Computed values

[TPSSh] Au4FBr3 (space group Cmm2): calculated width of the largest electronic gap close to EF = 1.875 eV, calculated electronic gap between occupied and empty levels = 1.875 eV
[HSE06 hybrid DFT] tetragonal CdHgS4Zn2 (space group P-42m, tetragonal), neutral Hg monovacancy, 32-site supercell (remark: doubtful: a hybrid seldom loses a moment, so this one has probably kept a false state from its start): calculated width of the largest electronic gap close to EF = 2.107 eV, calculated electronic gap between occupied and empty levels = 0.000 eV, M_tot per cell = 0.000 μB, largest single-site spin moment (m_max) = 0.000 μB
[sX-LDA] rhombohedral MoS2, Ge at the Mo position, 1-in-16 replacement (remark: doubtful): calculated width of the largest electronic gap close to EF = 0.479 eV, M_tot per cell = 2 μB
[optB88-vdW] Ge3S2Se (space group P21/m): calculated width of the largest electronic gap close to EF = 0.722 eV, calculated electronic gap between occupied and empty levels = 0.722 eV